{"compound": "La2PdGe3", "space_group": "Imm2", "method": "r2SCAN meta-GGA", "resistivity–mean free path product along the worst axis [×10⁻¹⁶ Ω m²]": 29.1}